Computed values

## fluorinated (-111) facet of m-HfO2 (θ_F = 18.3 nm⁻²), surface Hf atom (bonded to 3 O and 4 F, and to F of the adsorbate; 2.1 Å below the adsorbate-free surface's top heavy atom) beside intact adsorbed ClF3, coverage = 0.76/nm2
r²SCAN on r²SCAN+rVV10 geometries results
remark: the surface is metastable, as it has a lower form; partly dissociated, with a bond stretched by over 18%; a bond of the surface opens
net Bader charge of the hafnium atom in the ground state: 2.74 e
Bader charge on Hf in the core-hole state, including the charge of the hole: 2.94 e